Relaxed structures from a DFT study of CH3 adsorbed on Mo(321) precovered with 6.3 Br per nm²

They can include metastable forms and reference structures, such as a clean host or a free molecule. Learned potentials proposed many of the starting structures, and made any amorphous part.

A slab (Br7CH3Mo66), relaxed in rev-vdW-DF2 with the first 30 atoms held:
77
Lattice="9.9571 0 0 -1.9914 11.1768 0 0 0 25" pbc="T T F"
Mo 0 0 6
Mo 7.966 1.863 6
Mo 5.974 3.726 6
Mo 3.983 5.588 6
Mo 1.991 7.451 6
Mo 0 9.314 6
Mo 2.987 0.532 6.841
Mo 0.996 2.395 6.841
Mo 8.961 4.258 6.841
Mo 6.97 6.121 6.841
Mo 4.978 7.983 6.841
Mo 2.987 9.846 6.841
Mo 5.974 1.065 7.683
Mo 3.983 2.927 7.683
Mo 1.991 4.79 7.683
Mo 0 6.653 7.683
Mo 7.966 8.516 7.683
Mo 5.974 10.379 7.683
Mo 8.961 1.597 8.525
Mo 6.97 3.46 8.525
Mo 4.978 5.322 8.525
Mo 2.987 7.185 8.525
Mo 0.996 9.048 8.525
Mo -0.996 10.911 8.525
Mo 3.983 0.266 9.366
Mo 1.991 2.129 9.366
Mo 0 3.992 9.366
Mo 7.966 5.854 9.366
Mo 5.974 7.717 9.366
Mo 3.983 9.58 9.366
Mo 6.993 0.804 10.228
Mo 5.004 2.659 10.209
Mo 3.004 4.521 10.232
Mo 1.014 6.392 10.205
Mo -0.984 8.263 10.224
Mo 6.986 10.113 10.208
Mo 4.003 6.9 11.027
Mo 0.052 1.31 11.059
Mo 8.007 3.188 11.067
Mo 6.013 5.037 11.062
Mo 2.021 8.764 11.066
Mo 0.03 10.637 11.073
Mo 6.964 7.457 11.844
Mo 3.012 11.165 11.847
Mo 3.023 1.847 11.918
Mo 1.021 3.75 11.867
Mo -0.982 5.589 11.896
Mo 4.991 9.302 11.911
Mo 7.984 0.491 12.719
Mo 4.004 4.232 12.729
Mo 0.005 7.916 12.706
Mo 5.994 2.331 12.779
Mo 1.985 6.064 12.796
Mo 7.956 9.79 12.798
Mo 1 1.233 13.495
Mo 8.996 2.917 13.46
Mo 7.007 4.904 13.494
Mo 4.985 6.648 13.485
Mo 2.986 8.494 13.458
Mo 0.991 10.357 13.574
Mo 4.039 1.526 14.276
Mo 7.894 7.143 14.316
Mo 5.966 9.017 14.299
Mo 3.885 10.895 14.294
Mo 1.922 3.482 14.402
Mo 0.071 5.314 14.371
Br 7.091 3.057 15.322
Br -1.059 10.575 15.283
Br 2.239 9.357 15.837
Br 5.733 6.988 16.064
C 0.663 4.017 16.228
Br -0.472 7.008 16.347
Br 5.558 10.682 16.309
H 0.743 2.922 16.4
Br 3.632 2.867 16.394
H -0.415 4.21 16.395
H 1.227 4.549 17.008

A slab (Br7CH3Mo66), relaxed in rev-vdW-DF2 with the first 30 atoms held:
77
Lattice="9.9571 0 0 -1.9914 11.1768 0 0 0 25" pbc="T T F"
Mo 0 0 6
Mo 7.966 1.863 6
Mo 5.974 3.726 6
Mo 3.983 5.588 6
Mo 1.991 7.451 6
Mo 0 9.314 6
Mo 2.987 0.532 6.841
Mo 0.996 2.395 6.841
Mo 8.961 4.258 6.841
Mo 6.97 6.121 6.841
Mo 4.978 7.983 6.841
Mo 2.987 9.846 6.841
Mo 5.974 1.065 7.683
Mo 3.983 2.927 7.683
Mo 1.991 4.79 7.683
Mo 0 6.653 7.683
Mo 7.966 8.516 7.683
Mo 5.974 10.379 7.683
Mo 8.961 1.597 8.525
Mo 6.97 3.46 8.525
Mo 4.978 5.322 8.525
Mo 2.987 7.185 8.525
Mo 0.996 9.048 8.525
Mo -0.996 10.911 8.525
Mo 3.983 0.266 9.366
Mo 1.991 2.129 9.366
Mo 0 3.992 9.366
Mo 7.966 5.854 9.366
Mo 5.974 7.717 9.366
Mo 3.983 9.58 9.366
Mo 6.988 0.793 10.233
Mo 4.998 2.667 10.203
Mo 3 4.537 10.223
Mo 1.011 6.387 10.204
Mo -0.975 8.257 10.236
Mo 6.998 10.109 10.214
Mo 7.988 3.169 11.031
Mo 0.041 1.307 11.062
Mo 6.004 5.037 11.066
Mo 4.01 6.912 11.072
Mo 2.044 8.764 11.061
Mo 0.044 10.639 11.066
Mo 0.989 3.737 11.847
Mo 6.992 7.434 11.842
Mo 5.006 0.026 11.867
Mo 3.006 1.864 11.898
Mo -0.982 5.572 11.91
Mo 5.018 9.296 11.914
Mo 7.999 0.507 12.737
Mo 3.993 4.191 12.706
Mo 0.017 7.943 12.716
Mo 5.965 2.337 12.79
Mo 1.976 6.072 12.794
Mo 7.998 9.793 12.824
Mo 1.052 1.139 13.479
Mo 8.97 2.917 13.484
Mo 6.969 4.757 13.458
Mo 2.997 8.681 13.493
Mo 1.011 10.386 13.468
Mo 4.966 6.61 13.577
Mo 1.91 3.427 14.309
Mo -0.007 5.302 14.3
Mo 7.858 7.151 14.288
Mo 6.011 8.951 14.269
Mo 4.014 1.624 14.359
Mo 3.947 10.899 14.376
C -0.841 10.588 14.918
H -1.657 9.815 15.029
Br 2.918 6.843 15.279
H 0.026 10.092 15.428
H 0.836 0.237 15.605
Br 6.224 5.616 15.837
Br -0.244 3.275 16.062
Br 3.49 3.304 16.34
Br -0.418 7.025 16.288
Br 5.707 10.334 16.363
Br 4.406 0.058 16.47

A slab (Br7CH3Mo66), relaxed in rev-vdW-DF2 with the first 30 atoms held:
77
Lattice="9.9571 0 0 -1.9914 11.1768 0 0 0 25" pbc="T T F"
Mo 0 0 6
Mo 7.966 1.863 6
Mo 5.974 3.726 6
Mo 3.983 5.588 6
Mo 1.991 7.451 6
Mo 0 9.314 6
Mo 2.987 0.532 6.841
Mo 0.996 2.395 6.841
Mo 8.961 4.258 6.841
Mo 6.97 6.121 6.841
Mo 4.978 7.983 6.841
Mo 2.987 9.846 6.841
Mo 5.974 1.065 7.683
Mo 3.983 2.927 7.683
Mo 1.991 4.79 7.683
Mo 0 6.653 7.683
Mo 7.966 8.516 7.683
Mo 5.974 10.379 7.683
Mo 8.961 1.597 8.525
Mo 6.97 3.46 8.525
Mo 4.978 5.322 8.525
Mo 2.987 7.185 8.525
Mo 0.996 9.048 8.525
Mo -0.996 10.911 8.525
Mo 3.983 0.266 9.366
Mo 1.991 2.129 9.366
Mo 0 3.992 9.366
Mo 7.966 5.854 9.366
Mo 5.974 7.717 9.366
Mo 3.983 9.58 9.366
Mo 6.987 0.794 10.232
Mo 5 2.667 10.204
Mo 2.999 4.539 10.219
Mo 1.013 6.389 10.212
Mo -0.972 8.256 10.23
Mo 6.995 10.111 10.211
Mo 7.988 3.172 11.032
Mo 0.037 1.309 11.061
Mo 6.004 5.04 11.064
Mo 4.013 6.914 11.074
Mo 2.045 8.765 11.058
Mo 0.043 10.637 11.072
Mo 0.99 3.735 11.845
Mo 6.995 7.436 11.845
Mo 5.005 0.028 11.87
Mo 3 1.86 11.889
Mo -0.981 5.577 11.912
Mo 5.014 9.302 11.916
Mo 7.979 0.505 12.741
Mo 4 4.194 12.696
Mo 0.021 7.942 12.723
Mo 5.961 2.341 12.792
Mo 1.981 6.063 12.802
Mo 7.984 9.778 12.782
Mo 1.023 1.169 13.488
Mo 8.971 2.926 13.49
Mo 6.973 4.766 13.46
Mo 3.003 8.694 13.495
Mo 1.029 10.374 13.465
Mo 4.977 6.625 13.579
Mo 3.973 1.658 14.347
Mo 1.959 3.397 14.316
Mo -0.005 5.296 14.296
Mo 7.869 7.157 14.305
Mo 6.036 8.952 14.27
Mo 3.967 10.898 14.401
Br 2.926 6.888 15.305
Br -0.917 10.499 15.299
Br 6.207 5.581 15.848
C 3.399 3.163 16.041
H 3.15 4.253 16.044
H 4.505 3.173 16.143
Br -0.156 3.256 16.067
Br -0.429 6.946 16.323
Br 5.612 10.186 16.429
Br 4.47 0.236 16.493
H 2.961 2.709 16.941

A slab (Br7CH3Mo66), relaxed in rev-vdW-DF2 with the first 30 atoms held:
77
Lattice="9.9571 0 0 -1.9914 11.1768 0 0 0 25" pbc="T T F"
Mo 0 0 6
Mo 7.966 1.863 6
Mo 5.974 3.726 6
Mo 3.983 5.588 6
Mo 1.991 7.451 6
Mo 0 9.314 6
Mo 2.987 0.532 6.841
Mo 0.996 2.395 6.841
Mo 8.961 4.258 6.841
Mo 6.97 6.121 6.841
Mo 4.978 7.983 6.841
Mo 2.987 9.846 6.841
Mo 5.974 1.065 7.683
Mo 3.983 2.927 7.683
Mo 1.991 4.79 7.683
Mo 0 6.653 7.683
Mo 7.966 8.516 7.683
Mo 5.974 10.379 7.683
Mo 8.961 1.597 8.525
Mo 6.97 3.46 8.525
Mo 4.978 5.322 8.525
Mo 2.987 7.185 8.525
Mo 0.996 9.048 8.525
Mo -0.996 10.911 8.525
Mo 3.983 0.266 9.366
Mo 1.991 2.129 9.366
Mo 0 3.992 9.366
Mo 7.966 5.854 9.366
Mo 5.974 7.717 9.366
Mo 3.983 9.58 9.366
Mo 6.99 0.799 10.214
Mo 4.994 2.672 10.214
Mo 3.009 4.53 10.203
Mo 1.007 6.394 10.229
Mo -0.974 8.251 10.209
Mo 6.986 10.127 10.235
Mo 0.033 1.317 11.072
Mo 8.01 3.172 11.056
Mo 6.014 5.043 11.07
Mo 4.03 6.897 11.059
Mo 2.026 8.762 11.069
Mo 0.039 10.616 11.067
Mo 3.005 1.859 11.805
Mo 1.015 3.716 11.902
Mo -0.978 5.607 11.87
Mo 6.989 7.453 11.905
Mo 4.997 9.334 11.871
Mo 2.997 11.17 11.9
Mo 5.965 2.325 12.713
Mo 1.998 6.044 12.717
Mo 7.983 9.772 12.718
Mo 7.95 0.473 12.825
Mo 3.988 4.195 12.776
Mo -0.006 7.901 12.817
Mo 1.006 1.034 13.488
Mo 8.946 3.082 13.493
Mo 6.982 4.763 13.469
Mo 4.967 6.798 13.501
Mo 2.998 8.487 13.459
Mo 1 10.522 13.503
Mo 2.048 3.332 14.243
Mo 3.972 1.592 14.309
Mo 7.969 7.168 14.332
Mo -0.052 5.271 14.394
Mo 5.845 9.041 14.368
Mo 3.999 10.857 14.384
Br 9.025 1.274 15.336
Br 5.012 4.925 15.283
Br 1.104 8.617 15.304
Br 7.74 9.04 16.163
C 4.6 9.552 16.227
Br 1.597 4.556 16.404
H 4.833 8.469 16.369
H 3.516 9.597 16.434
Br 5.247 1.306 16.467
Br 8.376 5.695 16.488
H 5.131 10.125 17

A slab (Br7CH3Mo66), relaxed in rev-vdW-DF2 with the first 30 atoms held:
77
Lattice="9.9571 0 0 -1.9914 11.1768 0 0 0 25" pbc="T T F"
Mo 0 0 6
Mo 7.966 1.863 6
Mo 5.974 3.726 6
Mo 3.983 5.588 6
Mo 1.991 7.451 6
Mo 0 9.314 6
Mo 2.987 0.532 6.841
Mo 0.996 2.395 6.841
Mo 8.961 4.258 6.841
Mo 6.97 6.121 6.841
Mo 4.978 7.983 6.841
Mo 2.987 9.846 6.841
Mo 5.974 1.065 7.683
Mo 3.983 2.927 7.683
Mo 1.991 4.79 7.683
Mo 0 6.653 7.683
Mo 7.966 8.516 7.683
Mo 5.974 10.379 7.683
Mo 8.961 1.597 8.525
Mo 6.97 3.46 8.525
Mo 4.978 5.322 8.525
Mo 2.987 7.185 8.525
Mo 0.996 9.048 8.525
Mo -0.996 10.911 8.525
Mo 3.983 0.266 9.366
Mo 1.991 2.129 9.366
Mo 0 3.992 9.366
Mo 7.966 5.854 9.366
Mo 5.974 7.717 9.366
Mo 3.983 9.58 9.366
Mo 6.985 0.806 10.216
Mo 5 2.67 10.201
Mo 3.004 4.529 10.224
Mo 1.017 6.384 10.21
Mo -0.977 8.258 10.238
Mo 6.994 10.107 10.214
Mo 0.043 1.295 11.049
Mo 7.993 3.183 11.043
Mo 6.024 5.046 11.057
Mo 4.019 6.905 11.073
Mo 2.034 8.755 11.076
Mo 0.044 10.627 11.074
Mo 5.002 0.007 11.829
Mo 3.016 1.852 11.9
Mo 0.989 3.721 11.857
Mo -0.972 5.588 11.91
Mo 6.995 7.464 11.884
Mo 4.996 9.309 11.912
Mo 7.978 0.482 12.716
Mo 3.982 4.185 12.707
Mo 0.026 7.916 12.727
Mo 6.012 2.354 12.75
Mo 1.98 6.033 12.812
Mo 7.945 9.772 12.826
Mo 9.023 2.914 13.436
Mo 1.027 1.143 13.479
Mo 6.93 4.886 13.495
Mo 4.984 6.647 13.462
Mo 2.994 8.657 13.515
Mo 1.006 10.36 13.501
Mo 4.029 1.568 14.279
Mo -0.009 5.278 14.298
Mo 3.966 10.926 14.302
Mo 1.999 3.346 14.358
Mo 7.891 7.118 14.38
Mo 5.969 9.033 14.369
Br 3.039 6.728 15.279
Br 6.119 3.222 15.381
Br -0.917 10.506 15.353
Br -0.225 3.281 16.048
C 2.989 2.436 16.194
Br -0.264 6.891 16.309
H 3.866 1.758 16.413
Br 5.3 10.731 16.426
Br 6.374 7.473 16.479
H 2.155 1.954 16.722
H 3.257 3.381 16.704
